DFT results

an O vacancy near the interface of amorphous HfO<sub>2</sub> on monolayer WSe<sub>2</sub> (site in the amorphous HfO<sub>2</sub> film, 2.5 Å off interface 1, CN = 3 (Hf)) was studied in HSE06+D3(BJ) (remark: one site in one model; this method missed its lab check), where its 177Hf isotropic hyperfine interaction at the main spin-bearing atom, charge state +1 equals 171.6 MHz.
Within HSE06, Hf on Si's site near the interface of monoclinic HfO2(001) on amorphous SiO2 (site in the amorphous SiO<sub>2</sub> film, 0.9 Å off interface 2, CN = 4 (O)) (remark: one site in one model; this method missed its lab check) is found to have a 177Hf isotropic hyperfine interaction at the main spin-bearing atom, charge state -1 of 359.6 MHz.
a V_O–2H complex near the o-Hf<sub>0.5</sub>Zr<sub>0.5</sub>O<sub>2</sub>(100)/a-Al<sub>2</sub>O<sub>3</sub> interface (in the amorphous Al<sub>2</sub>O<sub>3</sub>, 0.0 Å away from interface 1) was studied in HSE06 (remark: one site in one model; the passivant doesn't stay bonded at the defect; its depth differs with its charge; this method missed its lab check), where its 177Hf isotropic hyperfine interaction at the main spin-bearing atom, charge state +3 equals 234.3 MHz.